Simulation summary

Formula  Space group  Method  Result  experimental value
FeIrCl6  P-31c  r2SCAN+U+rVV10 shifted to the HSE06 gap  refractive index at long wavelengths 2.22; electronic permittivity 4.94; refractive index at 589 nm 3.06; birefringence at long wavelengths 0.176; birefringence at 589 nm 0.683; onset of direct absorption at 1 per μm 2.04 eV  -
C9H12ClCuN5O6  P-1  r2SCAN+rVV10 shifted to the HSE06 gap  refractive index at long wavelengths 1.75; electronic permittivity 3.06; refractive index at 589 nm 1.80; birefringence at long wavelengths 0.423; birefringence at 589 nm 0.483; Abbe number 21  -
LiAlF4  P21/c  r2SCAN shifted to the HSE06 gap  refractive index at long wavelengths 1.38; electronic permittivity 1.91; refractive index at 589 nm 1.39; birefringence at long wavelengths 0.008; birefringence at 589 nm 0.008; Abbe number 150  -
La(SeO3)F  P2_1/c  r2SCAN shifted to the HSE06 gap  refractive index at long wavelengths 1.83; electronic permittivity 3.36; refractive index at 589 nm 1.86; birefringence at long wavelengths 0.066; birefringence at 589 nm 0.070; Abbe number 42  -
KAgPuS3  Cmcm  r2SCAN+rVV10 shifted to the HSE06 gap  refractive index at long wavelengths 2.62; electronic permittivity 6.89; refractive index at 589 nm 3.49; birefringence at long wavelengths 0.558; birefringence at 589 nm 1.760; onset of direct absorption at 1 per μm 1.67 eV  -
CuSiF6  P-1  r2SCAN shifted to the HSE06 gap  refractive index at long wavelengths 1.42; electronic permittivity 2.03; refractive index at 589 nm 1.43; birefringence at long wavelengths 0.048; birefringence at 589 nm 0.052; Abbe number 96  -
SnSe2  Fd-3m  r2SCAN+rVV10 shifted to the HSE06 gap  refractive index at long wavelengths 2.94; electronic permittivity 8.66; refractive index at 589 nm 3.36; onset of direct absorption at 1 per μm 1.69 eV; calculated onset above band gap 0.76 eV; onset of direct absorption at 10 per μm 2.68 eV  SnSe2 (P-3m1): refractive index 2.88 (along c), electronic permittivity 10.7 (in the basal plane, infrared reflectivity)
LiTi3Cl8  Cm  r2SCAN+U+rVV10 shifted to the HSE06 gap  refractive index at long wavelengths 2.26; electronic permittivity 5.12; refractive index at 589 nm 1.71; birefringence at long wavelengths 1.024; birefringence at 589 nm 0.923; onset of direct absorption at 1 per μm 1.03 eV  -
AgAuF3  Pmmn  r2SCAN shifted to the HSE06 gap  refractive index at long wavelengths 3.01; electronic permittivity 9.04; birefringence at long wavelengths 2.584; birefringence at 589 nm 12.913; onset of direct absorption at 1 per μm 2.08 eV; calculated onset above band gap 0.17 eV  -
BaAgSb  P6_3/mmc  r2SCAN+rVV10 shifted to the HSE06 gap  refractive index at long wavelengths 3.43; electronic permittivity 11.7; refractive index at 589 nm 5.31; birefringence at long wavelengths 0.621; birefringence at 589 nm 1.794; onset of direct absorption at 1 per μm 1.14 eV  -
CsGe2VBr8  P-3  r2SCAN+U+rVV10 shifted to the HSE06 gap  refractive index at long wavelengths 2.11; electronic permittivity 4.45; refractive index at 589 nm 2.37; birefringence at long wavelengths 0.071; birefringence at 589 nm 0.320; onset of direct absorption at 1 per μm 2.15 eV  -
Mn2ThO6  C2/m  r2SCAN+U shifted to the HSE06 gap  refractive index at long wavelengths 2.42; electronic permittivity 5.84; refractive index at 589 nm 2.75; birefringence at long wavelengths 0.268; birefringence at 589 nm 0.807; onset of direct absorption at 1 per μm 2.22 eV  -
DyHCl2  P6_3/mmc  r2SCAN+rVV10 shifted to the HSE06 gap  refractive index at long wavelengths 1.96; electronic permittivity 3.83; refractive index at 589 nm 2.00; birefringence at long wavelengths 0.118; birefringence at 589 nm 0.132; Abbe number 33  -
Cs2KInBi2  Ibam  r2SCAN+rVV10 shifted to the HSE06 gap  refractive index at long wavelengths 3.00; electronic permittivity 9.01; refractive index at 589 nm 3.45; birefringence at long wavelengths 0.222; birefringence at 589 nm 0.623; onset of direct absorption at 1 per μm 1.03 eV  -
K2IF  P4/nmm  r2SCAN shifted to the HSE06 gap+SOC  refractive index at long wavelengths 1.64; electronic permittivity 2.70; refractive index at 589 nm 1.67; birefringence at long wavelengths 0.015; birefringence at 589 nm 0.017; Abbe number 32  -
Cs2AgCdCl5  Cmc2_1  r2SCAN+rVV10 shifted to the HSE06 gap  refractive index at long wavelengths 1.73; electronic permittivity 2.98; refractive index at 589 nm 1.75; birefringence at long wavelengths 0.016; birefringence at 589 nm 0.017; Abbe number 39  -